| crystal | space group | method | result |
|---|---|---|---|
| KTl2RuBr8 | P2/m | r²SCAN+rVV10 | ⟨V_Bader⟩(K) 21.6 Å^3; ⟨V_Bader⟩(Tl) 25.1 Å^3; ⟨V_Bader⟩(Ru) 14.6 Å^3; ⟨V_Bader⟩(Br) 35.0 Å^3 |
| triclinic Li₂Fe(CO₃)(PO₄) | P1̄, no. 2 | r²SCAN+U | ⟨V_Bader⟩(Li) 3.3 Å^3; ⟨V_Bader⟩(Fe) 7.7 Å^3; ⟨V_Bader⟩(C) 3.4 Å^3; ⟨V_Bader⟩(P) 2.7 Å^3; ⟨V_Bader⟩(O) 15.4 Å^3 |
| cubic CoSnSb | F4̄3m, no. 216 | DFT-r2SCAN | ⟨V_Bader⟩(Co) 14.2 Å^3; ⟨V_Bader⟩(Sn) 20.8 Å^3; ⟨V_Bader⟩(Sb) 24.1 Å^3 |
| tetragonal V₅IrPt₄ | P4/mmm, no. 123 | DFT-r2SCAN | ⟨V_Bader⟩(V) 9.7 Å^3; ⟨V_Bader⟩(Ir) 18.1 Å^3; ⟨V_Bader⟩(Pt) 18.6 Å^3 |
| RbHg2Se2I | Cmcm | r²SCAN+rVV10 | ⟨V_Bader⟩(Rb) 29.1 Å^3; ⟨V_Bader⟩(Hg) 28.9 Å^3; ⟨V_Bader⟩(Se) 35.3 Å^3; ⟨V_Bader⟩(I) 56.9 Å^3 |
| tetragonal Mn₂Ga | I4/mmm, no. 139 | DFT-r2SCAN | ⟨V_Bader⟩(Mn) 13.5 Å^3; ⟨V_Bader⟩(Ga) 16.5 Å^3 |
| triclinic LiCo₈O₁₆ | P1, no. 1 | r²SCAN+U | ⟨V_Bader⟩(Li) 3.2 Å^3; ⟨V_Bader⟩(Co) 6.8 Å^3; ⟨V_Bader⟩(O) 12.6 Å^3 |
| tetragonal La₂Pt₄AgAs₃ | P4̄m2, no. 115 | DFT-r2SCAN | ⟨V_Bader⟩(La) 21.3 Å^3; ⟨V_Bader⟩(Pt) 21.8 Å^3; ⟨V_Bader⟩(Ag) 17.5 Å^3; ⟨V_Bader⟩(As) 17.7 Å^3 |
| C12H18MnO14S2 | P-1 | r²SCAN+U+rVV10 | ⟨V_Bader⟩(Mn) 10.1 Å^3; ⟨V_Bader⟩(H) 2.6 Å^3; ⟨V_Bader⟩(C) 8.8 Å^3; ⟨V_Bader⟩(O) 16.7 Å^3; ⟨V_Bader⟩(S) 23.3 Å^3 |
| triclinic C₁₃H₁₀AgF₃N₄O₃S | P1̄, no. 2 | r²SCAN+rVV10 | ⟨V_Bader⟩(F) 15.2 Å^3 |
| orthorhombic Zr₃PtN | Cmcm, no. 63 | DFT-r2SCAN | ⟨V_Bader⟩(Zr) 14.8 Å^3; ⟨V_Bader⟩(Pt) 28.4 Å^3; ⟨V_Bader⟩(N) 12.8 Å^3 |
| monoclinic potassium hexafluorogallate | P2₁/c, no. 14 | DFT-r2SCAN | ⟨V_Bader⟩(K) 19.4 Å^3; ⟨V_Bader⟩(Ga) 6.5 Å^3; ⟨V_Bader⟩(F) 16.1 Å^3 |
| monoclinic MoRhPt₆ | C2/m, no. 12 | DFT-r2SCAN | ⟨V_Bader⟩(Mo) 11.9 Å^3; ⟨V_Bader⟩(Rh) 13.8 Å^3; ⟨V_Bader⟩(Pt) 15.8 Å^3 |
| triclinic CeHf₃O₈ | P1̄, no. 2 | DFT-r2SCAN | ⟨V_Bader⟩(Ce) 14.8 Å^3; ⟨V_Bader⟩(Hf) 10.0 Å^3; ⟨V_Bader⟩(O) 12.7 Å^3 |
| trigonal LiAcPd₂Ge₂ | P3̄m1, no. 164 | DFT-r2SCAN | ⟨V_Bader⟩(Li) 3.3 Å^3; ⟨V_Bader⟩(Ac) 26.5 Å^3; ⟨V_Bader⟩(Pd) 22.4 Å^3; ⟨V_Bader⟩(Ge) 21.6 Å^3 |
| tetragonal Rb₂PbCoO₄ | I4̄, no. 82 | r²SCAN+U | ⟨V_Bader⟩(Rb) 24.4 Å^3; ⟨V_Bader⟩(Pb) 18.9 Å^3; ⟨V_Bader⟩(Co) 12.1 Å^3; ⟨V_Bader⟩(O) 16.7 Å^3 |